compound; symmetry; case; theory; calculated band gap [eV]
rhombohedral Al₄PAsSb₂(11-20) surface; R3m, No. 160; t_film = 4.2 Å; DFT-PBE; 1.73